Calculated properties

Pt in Fm-3m, (311) surface, 15.4 Å slab, with a stepped cut in a cell of 2.79 × 9.24 Å, for the Pt atom 2.26 Å below the outermost atom by r2SCAN meta-GGA (remark: a lower, probably false magnetic state was set aside) → Bader charge 0.07 e, shortest Pt-Pt distance 2.699 Å
IrSi in Pnma, (001) slab, MnP-type structure, axes b < a < c, 18.8 Å slab, with a stepped cut in a cell of 5.54 × 6.50 Å, for the Si atom 0.29 Å below the outermost atom by r2SCAN meta-GGA (remark: r2SCAN probably overstates the clean faces' magnetism) → Bader charge 1.00 e, shortest Si-Ir distance 2.356 Å
ZrN in Fm-3m, (111) surface, 15.9 Å slab, with a stepped cut in a cell of 6.49 × 6.49 Å at 60°, on one of the slab's two faces, for the N atom 2.34 Å below the outermost atom by r2SCAN meta-GGA (remark: r2SCAN probably overstates the clean faces' magnetism) → Bader charge -2.12 e, shortest N-Zr distance 2.255 Å, atomic magnetic moment 0.00 μB
GaAs in F-43m, (111) surface, 19.6 Å slab, with a stepped cut in a cell of 8.02 × 8.02 Å at 60°, on one of the slab's two faces, for the As atom 1.26 Å below the outermost atom by r2SCAN meta-GGA (remark: may depend on the slab's thickness) → Bader charge -0.74 e, shortest As-Ga distance 2.484 Å
SrTiO3 in Pm-3m, (111) slab, cubic perovskite structure, 15.8 Å slab, with a stepped cut in a cell of 5.52 × 9.57 Å, for the Sr atom 0.27 Å below the outermost atom by r2SCAN meta-GGA (remark: in r2SCAN the structure is unstable, or nearly so, even before it's strained; may depend on the slab's thickness) → Bader charge 1.65 e, shortest Sr-O distance 2.456 Å
HfN in Fm-3m, (111) slab, 15.7 Å slab, with a stepped cut in a cell of 3.20 × 5.54 Å, for the N atom 2.35 Å below the outermost atom by r2SCAN meta-GGA (remark: r2SCAN probably overstates the clean faces' magnetism) → Bader charge -1.92 e, shortest N-Hf distance 2.232 Å